First-principles data

Crystal, Case, Theory, Shortest Te-Br distance (center to ligand) [Å], Longest Te-Br distance (center to ligand) [Å], Smallest Br-Te-Br angle [degrees], Largest Br-Te-Br angle [degrees]
gaseous TeBr4⁺, "doublet, cation of: tellurium tetrabromide", ωB97X-D3(BJ), 2.396, 2.516, 99, 151